DFT results

| compound | space group | theory | electron-phonon resistivity at 300 K [uOhm cm] |
|---|---|---|---|
| ZrTeS | P-3m1 | GGA-PBEsol | 73 |
| Mg2AlB6 | P6/mmm | r2SCAN meta-GGA | 5 |
| CaAg2Ge2 | I4/mmm | r2SCAN meta-GGA | 12 |
| ZrNiSiH | P3m1 | GGA-PBEsol | 34 |